Simulation summary

DFT (r2SCAN) run on LaPt2Zn3 (No. 191) finished: ε_2 at 3 eV excluding the intraband (Drude) term = 8.8, ε_2 at 5 eV excluding the intraband (Drude) term = 8.7
DFT (r2SCAN) run on HfAu8 (No. 139) finished: elastic shear modulus = 22.0 GPa, Young modulus = 62.9 GPa, Poisson's ratio = 0.43, mass density = 18.1 g/cc, bulk modulus (K) = 149 GPa, elastic anisotropy index Aᵁ = 0.54
r²SCAN+rVV10 run on CsScSiS4 (No. 11) finished: hull distance = 15 meV per atom, atomization energy per atom = 4.71 eV atom⁻¹, mass density = 3.16 g/cc
r²SCAN+rVV10 run on GaPSe2S2 (No. 16) finished: electron density-of-states effective mass = 2.1 m_e, CB effective density of states at 300 K = 7.5e+19 per cm³, E_CB2 − E_CB1 = 0.37 eV, hole effective mass = 1.4 m_e, effective hole mass for density of states calculations = 1.4 m_e, N_v at 300 K = 3.9e+19 per cm³
DFT (r2SCAN) run on Mn3Pd3Au2 (No. 65) finished: C44 = 78.2 GPa, C55 = 71.6 GPa, C66 = 83.2 GPa
DFT (r2SCAN) run on Mg3RuGa2 (No. 71) finished: Ru 4d partial density of states at the Fermi level per eV per Ru atom = 0.60, Ga 4s partial density of states at the Fermi level per eV per Ga atom = 0.057, Ga 4p partial density of states at the Fermi level per eV per Ga atom = 0.45
hybrid DFT (HSE06) run on Na2Si3O7·H2O (No. 14) finished: theoretical smallest direct gap = 6.46 eV, theoretical band gap in the presence of spin-orbit coupling = 6.42 eV
r²SCAN+rVV10 run on KN2SO2F5 (No. 11) finished: CBM effective mass = 4.20 m_e